DFT-r2SCAN predicts that ScTiGe4 [Amm2] has a net magnetization of 0.00 μB/atom.